Relaxed structures from a DFT study of Gd on C's site in SiC (P63mc)

They can include metastable forms and reference structures, such as a clean host or a free molecule. Learned potentials proposed many of the starting structures, and made any amorphous part.

A periodic cell (C47GdSi48, charge -3), relaxed in r2SCAN with forces of up to 0.35 eV/Å left:
96
Lattice="0 0 10.0772 9.2335 5.3309 0 0 10.6619 0" pbc="T T T"
Si 6.151 5.327 0.006
Si 1.527 7.983 0.019
Si 4.608 7.99 0.018
Si 6.139 10.657 0.019
Si 7.686 13.322 0.017
Si 9.192 7.082 1.562
C 1.62 2.711 1.782
C 3.083 5.334 1.875
C 6.167 5.336 1.892
C 1.54 7.976 1.9
C 4.604 7.98 1.897
C 7.625 8.053 1.885
C 0.015 10.569 1.883
C 3.082 10.631 1.876
C 6.139 10.671 1.901
C 9.209 10.68 1.876
C 4.624 13.328 1.875
C 7.676 13.32 1.898
Si 4.616 4.441 2.507
Si 1.522 4.472 2.486
Si 3.066 7.093 2.538
Si 6.143 7.109 2.537
Si 1.543 9.754 2.537
Si 4.613 9.757 2.522
Si 7.681 9.785 2.539
Si 3.097 12.409 2.484
Si 6.137 12.435 2.539
Si 9.219 12.442 2.523
Si 7.689 15.09 2.537
Gd 0.569 2.104 3.871
C 1.504 4.514 4.374
C 4.635 4.454 4.38
C 3.061 7.079 4.429
C 6.078 7.096 4.421
C 1.549 9.709 4.421
C 4.607 9.744 4.41
C 7.643 9.814 4.421
C 3.123 12.373 4.373
C 6.121 12.437 4.431
C 9.205 12.445 4.411
C 7.644 15.039 4.42
Si 6.149 5.326 5.025
Si 1.527 7.962 5.039
Si 4.579 7.982 5.04
Si 3.066 10.626 5.022
Si 6.12 10.668 5.039
Si 9.196 10.669 5.022
Si 7.663 13.299 5.04
Si 4.598 2.7 5.073
Si 3.099 5.299 5.071
Si 7.594 7.985 5.119
Si 9.171 15.905 5.121
Si 2.231 3.066 5.41
C 6.137 5.319 6.916
C 1.521 7.983 6.93
C 4.6 8 6.93
C 3.074 10.649 6.908
C 6.136 10.651 6.931
C 9.22 10.664 6.908
C 7.689 13.31 6.93
C 3.077 5.382 6.968
C 7.634 8.008 7
C 4.662 13.3 6.969
C 9.213 15.933 7.001
C 1.499 2.642 7.054
Si 3.12 3.577 7.537
Si 7.675 6.207 7.549
Si 9.199 8.89 7.546
Si 1.527 11.516 7.546
Si 1.531 6.221 7.569
Si 4.616 6.235 7.574
Si 3.061 8.871 7.557
Si 6.117 8.895 7.583
Si 4.616 11.541 7.57
Si 7.674 11.541 7.557
Si 6.17 14.206 7.574
Si 9.223 14.176 7.583
C 3.1 3.565 9.426
C 7.649 6.192 9.416
C 9.214 8.938 9.409
C 1.575 11.505 9.409
C 1.532 6.212 9.461
C 4.619 6.222 9.465
C 3.069 8.863 9.455
C 6.124 8.894 9.463
C 4.608 11.546 9.462
C 7.671 11.551 9.455
C 6.161 14.215 9.465
C 9.227 14.183 9.462
Si 1.522 2.655 9.985
Si 9.232 5.331 10.037
Si 7.696 7.994 10.037
Si 4.607 2.669 10.074
Si 3.076 5.319 10.073
Si 3.076 10.637 10.073
Si 9.212 10.672 10.073

A periodic cell (C47GdSi48, charge -3, atomic moments summing to 0.8 μB), relaxed in r2SCAN with forces of up to 0.50 eV/Å left:
96
Lattice="0 0 10.0772 9.2335 5.3309 0 0 10.6619 0" pbc="T T T"
Si 6.152 5.328 0.002
Si 1.532 7.981 0.014
Si 4.606 7.994 0.015
Si 6.138 10.662 0.013
Si 7.688 13.317 0.015
Si 9.207 7.091 1.52
C 1.625 2.714 1.77
C 3.09 5.341 1.881
C 6.167 5.337 1.891
C 1.538 7.981 1.897
C 4.604 7.989 1.898
C 7.632 8.043 1.89
C 0.009 10.581 1.888
C 3.077 10.645 1.876
C 6.142 10.668 1.897
C 9.219 10.668 1.876
C 4.633 13.331 1.88
C 7.683 13.318 1.899
Si 4.622 4.445 2.515
Si 1.541 4.463 2.481
Si 3.069 7.102 2.54
Si 6.143 7.111 2.543
Si 1.54 9.753 2.539
Si 4.611 9.763 2.524
Si 7.678 9.784 2.54
Si 3.099 12.429 2.48
Si 6.146 12.433 2.54
Si 9.222 12.437 2.525
Si 7.691 15.09 2.542
Gd 0.546 2.082 3.875
C 1.506 4.479 4.371
C 4.631 4.452 4.384
C 3.054 7.084 4.426
C 6.075 7.099 4.424
C 1.544 9.714 4.421
C 4.596 9.753 4.411
C 7.644 9.81 4.422
C 3.096 12.392 4.37
C 6.122 12.429 4.426
C 9.207 12.431 4.412
C 7.645 15.036 4.424
Si 6.147 5.325 5.027
Si 1.523 7.961 5.044
Si 4.572 7.986 5.042
Si 3.06 10.636 5.031
Si 6.117 10.666 5.043
Si 9.203 10.658 5.031
Si 7.663 13.292 5.042
Si 4.599 2.693 5.073
Si 3.092 5.301 5.072
Si 7.589 7.995 5.135
Si 9.175 15.897 5.138
Si 2.214 3.054 5.421
C 6.134 5.317 6.912
C 1.52 7.982 6.931
C 4.596 8 6.931
C 3.066 10.652 6.911
C 6.134 10.652 6.931
C 9.22 10.656 6.91
C 7.688 13.306 6.931
C 3.078 5.376 6.964
C 7.63 8.002 7.008
C 4.657 13.304 6.964
C 9.206 15.932 7.009
C 1.516 2.652 7.072
Si 7.666 6.203 7.546
Si 9.195 8.889 7.543
Si 1.525 11.513 7.544
Si 3.134 3.585 7.562
Si 1.532 6.216 7.557
Si 4.616 6.228 7.569
Si 3.056 8.877 7.553
Si 6.116 8.892 7.582
Si 4.611 11.544 7.557
Si 7.677 11.534 7.553
Si 6.164 14.209 7.569
Si 9.221 14.176 7.582
C 3.117 3.575 9.447
C 7.648 6.192 9.411
C 9.216 8.93 9.409
C 1.57 11.51 9.41
C 1.533 6.211 9.457
C 4.623 6.225 9.463
C 3.067 8.869 9.452
C 6.115 8.901 9.462
C 4.608 11.547 9.456
C 7.676 11.547 9.453
C 6.165 14.216 9.463
C 9.228 14.171 9.462
Si 1.54 2.666 9.973
Si 9.226 5.328 10.028
Si 7.69 7.99 10.028
Si 4.62 2.667 10.075
Si 3.081 5.331 10.075
Si 3.075 10.644 10.066
Si 9.217 10.666 10.066

A periodic cell (C47GdSi48, charge -2, atomic moments summing to 0.5 μB), relaxed in r2SCAN with forces of up to 0.51 eV/Å left:
96
Lattice="0 0 10.0772 9.2335 5.3309 0 0 10.6619 0" pbc="T T T"
Si 6.149 5.326 0.003
Si 1.528 7.984 0.014
Si 4.607 7.992 0.014
Si 6.139 10.657 0.014
Si 7.686 13.319 0.014
Si 9.194 7.084 1.54
C 1.609 2.705 1.79
C 3.086 5.337 1.877
C 6.165 5.335 1.889
C 1.538 7.978 1.897
C 4.604 7.986 1.896
C 7.629 8.043 1.886
C 0.007 10.578 1.884
C 3.077 10.639 1.878
C 6.139 10.669 1.896
C 9.214 10.671 1.878
C 4.627 13.33 1.877
C 7.68 13.318 1.897
Si 4.62 4.445 2.509
Si 1.534 4.468 2.482
Si 3.069 7.098 2.537
Si 6.141 7.107 2.538
Si 1.54 9.752 2.535
Si 4.612 9.76 2.523
Si 7.676 9.785 2.537
Si 3.101 12.42 2.48
Si 6.143 12.435 2.537
Si 9.221 12.439 2.523
Si 7.687 15.09 2.537
Gd 0.551 2.082 3.893
C 1.508 4.489 4.377
C 4.637 4.455 4.381
C 3.058 7.081 4.427
C 6.077 7.096 4.422
C 1.545 9.716 4.419
C 4.602 9.753 4.412
C 7.645 9.813 4.42
C 3.107 12.39 4.376
C 6.12 12.434 4.428
C 9.21 12.436 4.412
C 7.64 15.035 4.421
Si 6.147 5.326 5.027
Si 1.526 7.965 5.04
Si 4.577 7.986 5.041
Si 3.062 10.632 5.029
Si 6.121 10.667 5.04
Si 9.198 10.662 5.029
Si 7.664 13.294 5.042
Si 4.606 2.702 5.072
Si 3.103 5.305 5.071
Si 7.584 7.998 5.123
Si 9.169 15.885 5.128
Si 2.252 3.077 5.417
C 6.137 5.319 6.917
C 1.522 7.985 6.93
C 4.6 8.002 6.929
C 3.074 10.652 6.91
C 6.138 10.651 6.93
C 9.224 10.662 6.91
C 7.691 13.308 6.929
C 1.503 2.643 7.044
C 3.079 5.381 6.968
C 7.635 8.004 6.999
C 4.661 13.303 6.969
C 9.21 15.934 7.002
Si 3.121 3.578 7.55
Si 9.198 8.89 7.544
Si 1.526 11.515 7.544
Si 1.533 6.221 7.57
Si 4.617 6.237 7.573
Si 7.672 6.206 7.552
Si 3.061 8.873 7.557
Si 6.117 8.894 7.582
Si 4.617 11.543 7.57
Si 7.676 11.54 7.557
Si 6.173 14.206 7.574
Si 9.222 14.175 7.583
C 3.099 3.565 9.433
C 7.647 6.191 9.416
C 9.214 8.935 9.407
C 1.573 11.506 9.408
C 1.532 6.213 9.462
C 4.618 6.223 9.465
C 3.067 8.866 9.455
C 6.123 8.895 9.461
C 4.608 11.546 9.462
C 7.674 11.548 9.454
C 6.16 14.214 9.465
C 9.226 14.18 9.462
Si 1.523 2.655 9.985
Si 9.228 5.328 10.03
Si 7.691 7.992 10.031
Si 4.61 2.667 10.073
Si 3.077 5.323 10.073
Si 3.076 10.642 10.07
Si 9.215 10.669 10.069
